Computed values

Within RPBE, a Ge dangling bond with three Ge back-bonds in the near-interface region of Ge(001) covered by HfO2 (0.7 Å into the Ge from interface 2, the lower (001) face of Ge against HfO2, total charge 0, reaction: Ge-H → bare Ge + H in a nearby bond) (remark: one path at one site in one model; not checked against measurements) is found to have a forward barrier height of 1.50 eV, a reverse barrier of 0.41 eV and a total-energy change from initial to final state of 1.09 eV.
Within PBEsol ΔSCF on r²SCAN+rVV10 geometries, a Si atom (in Cl3Si; bonded to 3 Cl, and to Hf of the surface) of the adsorbed product of the step SiCl3* → SiCl2* + Cl* (earlier: Si2Cl6 dissociates at its bond to SiCl3; SiCl3 = trichlorosilyl) on clean monoclinic HfO2(-111) surface (coverage 0.76 per nm²) (remark: not checked against measurements; the product may have lower forms) is found to have a ΔBE(Si 2p3/2) vs. Si bonded to 3 Cl and Si in Si2Cl6(g) of -2.28 eV.
the bond-breaking step RhCl(CO)2* → Rh(CO)2* + Cl* on boron-precovered rhodium (211), 10.3 B nm⁻² (1.07 nm² cell) was studied in optB88-vdW//rev-vdW-DF2 (remark: the same calculation in rev-vdW-DF2 missed its lab check on clean surfaces' barriers), where its transition-state level on the energy profile, with the gas-phase reactant as zero equals -3.65 eV.
The etch step SOCl2(g) → Cl (on 1 Ge) + SOCl (on 1 Ge and 1 O) (SOCl2 breaking its S-Cl bond) on clean (110) face of GeO2 in the tetragonal rutile structure (1.07 nm² cell) was studied in HSE06-D3(BJ)//r²SCAN+rVV10 (remark: sensitive to the slab's thickness), where its calculated thin-slab bandgap (before the etch step, surface states included) equals 3.49 eV, its highest occupied orbital energy of the initial slab on the absolute vacuum scale equals -9.17 eV, its slab conduction band minimum (CBM) including surface states, relative to vacuum, before reaction equals -5.68 eV, its calculated electronic gap of the thin slab model at the TS geometry, counting surface states equals 3.53 eV and its calculated Eg of the thin slab with adsorbed products, surface states included equals 3.14 eV.
Within r2SCAN, bromine hopping between interstitial positions in VSi2 (vanadium disilicide) (P6_222, #180) (at rest Br takes a site of Si and pushes that atom out, at the highest saddle for diffusion in three dimensions, Br next to 2 V and 6 Si, host Si displaced off the lattice sites) (remark: rough, from a coarse k-mesh) is found to have a V_rel of 33.9 Å³.
Within rev-vdW-DF2, the band of the Zn-C stretch of CH2 bonded to C and Zn (one mode per cell) at the reacting site after the step ZnEt2 → ZnEt* + Et* on Ru(0001), with a quarter layer of O in hcp hollows (2×2) (1.0 nm² cell) (remark: the product may have lower forms) is found to have a d_avg of the bonds involved in the stretching mode of 1.965 Å.
Within r2SCAN, the 13 non-hydroxyl O atoms (those within 4 Å of the defect) at interstitial H (charge -1; as a hydroxyl; nearest metals Ga at 2.4 Å, Ga at 2.5 Å, Ga at 2.8 Å, Ga at 3.0 Å and Ga at 3.2 Å) in amorphous Ga-Zn-O with Ga:Zn = 5:1 (remark: not checked against measurements; a learned potential made the glass; metals trap two of the electrons; includes a lasting rearrangement of the glass; without the cell's charged background, about 0.2 eV higher per unit of positive charge) is found to have an average initial-state O 1s core-level binding energy shift relative to the same atoms in the defect-free structure of -0.14 eV.
Within HSE06-D3//r²SCAN+rVV10, EtSH adsorbed on β-Si3N4(0001) with 6.0 Si-H and 6.0 NH per nm² (coverage 0.67 per nm², intact) (remark: not checked against measurements) is found to have an E_slab+ads − E_slab − E_ads,free of -0.53 eV.
Within HSE06, rhodium at the hafnium position (Rh_{Hf}) in ordered Hf0.5Zr0.5O2 (Pc, #7) (polar orthorhombic phase, Hf and Zr in alternate (001) planes, charge +1, spin 1, about C1 symmetry, nucleus: O with 1 Rh at 1.95 Å, 1 Hf at 2.07 Å and 1 Zr at 2.22 Å, 1.95 Å from the atom with the most spin) is found to have a p-orbital spin population in the atom's PAW sphere of 0.036 electrons.
Within RPBE//r²SCAN+rVV10, the etch step (*Ge)SiCl3 + *Si-Cl → *Ge-*Si + SiCl4(g), where the two that stay were already bonded before the step (SiCl4 leaving, with a neighbour's Cl; once the site has reacted with 2 Cl2; Ge in place of two of the site's Si neighbours) on Si(100)-(2×1) slab fully Cl-capped at the dimers, one Cl per dimer atom (1.18 nm² cell) (remark: not checked against measurements; includes the strain of a crowded layer) is found to have an E_rxn to the adsorbed product state of -2.03 eV.
Within r²SCAN with semicore states, an O atom (bonded to 4 Zn at 1.93 to 2.11 Å) in amorphous 1:3:6 indium-gallium-zinc oxide (defect-free, quenched sample 7) (remark: such values missed their lab check; a learned potential made the glass) is found to have a ¹⁷O C_Q of 1.47 MHz.
Randomly distributed substitutional Ga on Al sites in NiAl (nickel monoaluminide) (Pm-3m, #221) (6.1 per 100 lattice sites, or 12% of the Al sites) was studied in r²SCAN on PBEsol geometries, where its Fermi-level DOS per atom equals 0.38 states/(eV atom).
Within optB88-vdW//rev-vdW-DF2, Ir(acac)3* on Ir(211) with 4.4 Al* per nm² (1.82 nm² cell, acac: acetylacetonate) (remark: the same calculation in rev-vdW-DF2 missed its lab check on clean surfaces) is found to have a chemisorption or physisorption energy (negative if bound) of -3.03 eV and a change in adsorption energy relative to the clean surface (positive = weaker binding) of 0.29 eV.
Within HSE06, interstitial Hf in anatase TiO2 (I41/amd) (in the lowest form on its migration path) (remark: not checked against measurements) is found to have a minimum principal component of the elastic dipole tensor, charge state +4, Fermi level at the valence band maximum (positive for expansion) of 27.8 eV, an intermediate principal value of the elastic dipole tensor (positive = expansive) for charge state +4, Fermi level at the VBM of 37.9 eV and a largest eigenvalue of the defect force-dipole tensor at charge +4, with the Fermi level at the valence band edge (positive when the defect expands the lattice) of 40.1 eV.
Within LAK ΔSCF on r²SCAN geometries, a Ga atom (neighbours O at 1.84, 1.86 and 1.87 Å; H at 1.62 Å; nearest metal Zn at 3.04 Å; 1.62 Å from the defect) at an O vacancy holding one H (charge -1; as H on metal; the missing O was bonded to 2 Ga and 1 Zn; nearest metals Ga at 1.6 Å, Zn at 2.0 Å, Ga at 2.9 Å, Zn at 3.0 Å and Zn at 3.3 Å) in amorphous Ga-Zn-O with Ga:Zn = 1:5 (remark: not checked against measurements; a learned potential made the glass; metals trap two of the electrons, and in HSE06 such forms are almost never as stable as charge +1; without the cell's charged background, about 0.2 eV higher per unit of positive charge) is found to have a Ga 2p binding energy relative to the average for gallium in the defect-free film of 0.47 eV.
the aqueous cleavage of the Si-O bond of SiF3-OTi(OH)3 (a cluster model of a silicate of Ti) by acid hydrolysis with H3O⁺ (3 further explicit waters, etchant at 1 mol/L, associative path) was studied in ωB97M-V/C-PCM//B3LYP-D4 (remark: this method missed its lab check; includes the metal's uptake of water; the metal may hold too few waters; forms with a further bridge, which can be much lower, were left out), where its Gibbs free energy of the product complex relative to the separated reactants at 25 °C equals 18.0 kJ mol⁻¹.